DFT results

the reaction AlHF* → AlH* + F* on Al-terminated D023-ZrAl3(110) by harmonic transition-state theory on RPBE//rev-vdW-DF2 -> lg(k_fwd/s⁻¹) at 200 °C 9.1, lg(k_fwd/s⁻¹) at 300 °C 9.8, lg(k_fwd/s⁻¹) at 400 °C 10.3, log10 k_b (s⁻¹ per site, unit coverages) at 300 °C 10.6